Calculated properties

crystal	symmetry	system	functional	share of the lattice thermal conductivity that is tunnelling between modes at 300 K by the Boltzmann equation in a learned potential [%]	share of the heat-carrying phonons' scattering that is by four-phonon collisions at 300 K by the Boltzmann equation in a learned potential [%]	free path beyond which half of the heat is carried at 300 K by the Boltzmann equation in a learned potential [nm]
NaCuO	P4/mmm, No. 123	temperature: 300	Boltzmann equation in PET-MAD, on a structure that the potential relaxed and DFT didn't	2	14	15.5
Ba₃Si₂As₄	C2/c, No. 15	temperature: 300	Boltzmann equation in PET-MAD, on a structure that the potential relaxed and DFT didn't	15	14	10.7